TASK run on C interstitial near the interface of SiO2 on both c-plane faces of 4H-SiC (model no. 3), interface 2, 4H-SiC C face (000-1) against amorphous SiO2, 0.6 Å into the SiO2, coordinated by 1 C and 1 O at q = +2, by 1 C, 1 H, 1 O and 1 Si at q = -2 (remark: one site in one model; includes a wider rearrangement of the stack; a charge may be bound only by the small cell; the same calculation in HSE06 missed its lab check) finished: effective correlation energy U_eff at charge state 0 = 3.33 eV
TASK run on near-interface O interstitial in the o-HfO2(100)/a-SiO2 stack, 0.5 Å from interface 1 inside amorphous SiO2, coordinated by 1 Hf + 1 O in the +1 charge state and by 1 Hf + 1 Si in the -2 state (remark: one site in one model; the same calculation in HSE06 missed its lab check) finished: effective correlation energy U_eff at charge state 0 = 0.37 eV, effective correlation energy U_eff at charge state -1 = -1.14 eV